DFT results

CdSiN2 (I-42d), at 20 GPa
functional: r²SCAN
volumetric strain: -8.377 %